Compound; Space group; System; Functional; Remark; Result
rutile SnO2; P42/mnm; Zn on Sn's site next to interstitial H, charge 0, spin 1/2, about C1 symmetry, nucleus: Zn with 4 O at 1.95 to 2.18 Å, part of the defect, 2.35 Å from the atom with the most spin; PBEsol on HSE06 geometries; -; "quadrupole coupling eQVzz/h of ⁶⁷Zn 21.8 MHz; net spin on the atom (in its Voronoi cell) -0.003 electrons"
ZnO; -; Pd on the Zn site (Pd_Zn), charge +2, spin 1, about C3v symmetry, nucleus: Zn with 4 O at 1.94 to 2.01 Å, 3.37 Å from the atom with the most spin, mean of 6 alike; PBEsol on HSE06 geometries; -; "quadrupole coupling eQVzz/h of ⁶⁷Zn 16.3 MHz; net spin on the atom (in its Voronoi cell) 0.018 electrons"
β-Ga₂O₃; -; Zn-Ca pair (Zn_Ga–Ca_Ga), charge -1, spin 1/2, on the Ga site with 4 O at a mean 1.84 Å and the Ga site with 6 O at a mean 2.00 Å, about C1 symmetry, nucleus: Zn with 4 O at 1.88 to 1.97 Å, part of the defect, 1.97 Å from the atom with the most spin; HSE06; -; "quadrupole coupling eQVzz/h of ⁶⁷Zn 28.4 MHz; field-gradient asymmetry η 0.47; net spin on the atom (in its Voronoi cell) 0.006 electrons; net s spin on the atom (in its PAW sphere) -0.004 electrons; net p spin on the atom (in its PAW sphere) -0.006 electrons; net d spin on the atom (in its PAW sphere) 0.015 electrons"
bixbyite In₂O₃; Ia3̄; Zn-Mg pair (Zn_In–Mg_In), charge -1, spin 1/2, on the In site with 6 O at a mean 2.18 Å and the In site with 6 O at a mean 2.19 Å, about C1 symmetry, nucleus: Zn with 5 O at 2.01 to 2.24 Å, part of the defect, 2.67 Å from the atom with the most spin; PBEsol on HSE06 geometries; this charge is never the stable one; "quadrupole coupling eQVzz/h of ⁶⁷Zn 17.1 MHz; net spin on the atom (in its Voronoi cell) 0.017 electrons"
monoclinic ZnGaInO₄; P2/m; Mn on the Ga site (Mn_Ga), Ga and Zn ordered in rows, charge -1, spin 5/2, about Cs symmetry, nucleus: Zn with 4 O at 1.93 to 2.01 Å, 3.33 Å from the atom with the most spin, mean of 2 alike; DD-PBE0 on HSE06 geometries; the sign means little, as η is near 1; quadrupole coupling eQVzz/h of ⁶⁷Zn -8.97 MHz
sapphire (Al₂O₃); -; Zn-C pair (Zn_Al–C_Al), charge -1, spin 1/2, about C1 symmetry, nucleus: Zn with 6 O at 1.92 to 2.20 Å, part of the defect, 2.84 Å from the atom with the most spin; HSE06; -; "quadrupole coupling eQVzz/h of ⁶⁷Zn 17.6 MHz; field-gradient asymmetry η 0.67; net spin on the atom (in its Voronoi cell) 0.001 electrons"
AlN; -; Zn-Y pair (Zn_Al–Y_Al), charge +1, spin 1, about C1 symmetry, nucleus: Zn with 4 N at 1.93 to 2.19 Å, part of the defect, 1.96 Å from the atom with the most spin; r2SCAN on HSE06 geometries; -; "quadrupole coupling eQVzz/h of ⁶⁷Zn 36.6 MHz; net spin on the atom (in its Voronoi cell) 0.086 electrons"